Y₃Pt(100) surface (space group Pnma), slab thickness = 7.0 Å by DFT-PBEsol => calculated energy gap 0.00 eV